DFT results

## PbHg2SeTe2 (No. 139)
WC results
DOS near E_F (about ±0.2 eV): 0.432 states/eV per atom

## PdSn (P6/mmm), on the lattice of AgSn
PBEsol results
remark: doubtful
DOS near E_F (about ±0.2 eV): 0.697 states/eV per atom

## TaMo2 (No. 227), in the unit cell of TaCr2
r2SCAN results
DOS near E_F (about ±0.2 eV): 1.069 states/eV per atom
G_Hill: 74.08 GPa
polycrystalline Young's modulus (Hill): 212.2 GPa
elastic stiffness constant C11: 593.9 GPa
elastic stiffness constant C12: 489.6 GPa
elastic stiffness constant C44: 93.76 GPa

## Fe3Al2Ge (No. 164), in the unit cell of Fe3Al2Si
PBEsol results
DOS near E_F (about ±0.2 eV): 0.902 states/eV per atom
degree of spin polarisation around E_F: -37.96 %
largest atomic spin magnetic moment: 0.365 μ_B
magneto-crystalline anisotropy energy per atom (positive values indicate an easy axis): 0.001 meV atom⁻¹
MAE per unit volume (positive for easy-axis anisotropy): 0.010 MJ/m³
orbital moment m_orb of the most strongly magnetic element: 0.018 μ_B

## TiSe2 (No. 166), +0.8% equibiaxial strain in (0001)
SOGGA results
remark: doubtful: the average over energy may be far from the value at the Fermi level itself, and can even change the other way
DOS near E_F (about ±0.2 eV): 0.308 states/eV per atom

## ErPdAs (No. 216)
PBEsol+SOC results
DOS near E_F (about ±0.2 eV): 2.475 states/eV per atom
largest atomic spin magnetic moment: 2.492 μ_B
maximum magnitude of the site-projected orbital moment: 3.351 μ_B

## Ti2TaW6 (No. 12)
HSE06 results
DOS near E_F (about ±0.2 eV): 0.688 states/eV per atom

## Hf5Zn2Al (No. 139), in the unit cell of Ti5Zn2Al
r2SCAN+SOC results
DOS near E_F (about ±0.2 eV): 0.688 states/eV per atom